Calculated properties

Q: What does r2SCAN give for ScHfAu₆ intermetallic in Pmm2?
A: The volume per atom is 17.9 Å³/atom.

Task: estimate the r2SCAN result for the scandium nickel silicide Sc₄NiSi₈ in Pmm2.
Answer: volume-specific absorption cross-section σ_abs/V of a small sphere in H₂O (400–700 nm) 13 μm²/μm³ and volume-specific absorption cross-section σ_abs/V of a small sphere in H₂O (700–1350 nm) 6.2 μm²/μm³

Task: estimate the r2SCAN result for Ba₂AuZn₃ intermetallic in Fmmm.
Answer: distance between nearest zinc atoms 2.63 Å, minimum Au–Zn interatomic distance 2.68 Å and minimum Ba–Au interatomic distance 3.48 Å

Q: What does r²SCAN shifted to the HSE06 gap give for bowieite (Rh₂S₃)?
A: The RI (long-wavelength limit) is 4.11, the electronic dielectric constant is 16.9, the n(589 nm) is 5.56, the long-wavelength birefringence is 0.136, the birefringence at 589 nm is 0.719 and the energy at which direct absorption first reaches 1 per micrometre is 1.58 eV.